First-principles data

With r2SCAN, we obtain for rhombohedral Ba8Ni3Si43 in R32, #155 a states at the Fermi level of 0.21 per eV per atom.